DFT results

cubic NiLi<sub>2</sub>Ge [F-43m], species: H2O
functional: r2SCAN
energy given off on taking up H2O: 4.05 eV per molecule
mass that the first step takes up as H2O: 2.5 %